Computed values

B2GP-PLYP-D3(BJ)//ωB97X-D3(BJ) predicts that the gas-phase dissociative ionization e⁻ + TiCp2Me2 → TiCp2Me⁺ + CH3 + 2 e⁻ (remark: not checked against measurements) has a minimum energy thermochemically required for the reaction at 0 K of 7.92 eV.

r2SCAN-D4//ωB97X-D3(BJ) gives the gas-phase dissociative ionization e⁻ + TeCl(OMe) → Te(OMe)⁺ + Cl + 2 e⁻ (remark: not checked against measurements) a minimum energy thermochemically required for the reaction at 0 K of 11.00 eV.

PBE0-D3(BJ)//ωB97X-D3(BJ) gives the gas-phase ion-pair formation e⁻ + MoCp2(NH2)2 → MoCp(NH2)2⁺ + Cp⁻ + e⁻ (remark: not checked against measurements; a ground state's spin is unsure) a minimum energy thermochemically required for the reaction at 0 K of 6.40 eV.

PBE0-D3(BJ)//ωB97X-D3(BJ) predicts that the gas-phase ion-pair formation e⁻ + MoO(acac) → MoO⁺ + acac⁻ + e⁻ (acac: acetylacetonato) (remark: not checked against measurements; a ground state's spin is unsure) has a minimum energy thermochemically required for the reaction at 0 K of 9.94 eV.

ωB97M-V//ωB97X-D3(BJ) predicts that the gas-phase dissociative electron attachment e⁻ + In(MeCp) → In + MeCp⁻ (remark: not checked against measurements) has a minimum energy thermochemically required for the reaction at 0 K of 1.44 eV.

B2GP-PLYP-D3(BJ)//ωB97X-D3(BJ) gives the gas-phase dissociative ionization e⁻ + InCl2(NiPr2) → InCl(NiPr2)⁺ + Cl + 2 e⁻ (remark: not checked against measurements) a minimum energy thermochemically required for the reaction at 0 K of 10.39 eV.

CCSD(T)//ωB97X-D3(BJ) predicts that the gas-phase dissociative ionization e⁻ + MoH2 → MoH + H⁺ + 2 e⁻ (remark: not checked against measurements) has a minimum energy thermochemically required for the reaction at 0 K of 15.98 eV.

PBE0-D3(BJ)//ωB97X-D3(BJ) gives AsH2⁺ formation from gas-phase AsH2Cl (e⁻ + AsH2Cl → AsH2⁺ + Cl + 2e⁻) (remark: not checked against measurements) a minimum energy thermochemically required for the reaction at 0 K of 12.63 eV.